Formula, Space group, Functional, Remark, WO₃–MoO₃ mixing energy (Pm3̄m endmembers as reference) [meV/atom]
MoW₂O₉, P3̄m1, PBE, doubtful: it includes the strain energy of another functional's geometry, 1.544